Within DFT-r2SCAN, CaBeSbH (space group P3m1) is found to have a mean atomic volume of 17.4 Å^3/atom.